DFT results

Formula, Space group, Method, B_0 [GPa]
CoMn, P-3m1, PET-OMat-S (machine-learned potential), 100